Computed values

PET-OMAD-S (machine-learned potential) predicts that Nb$_{6}$W (R$\bar{3}$, no. 148) has a bulk modulus of 162 GPa.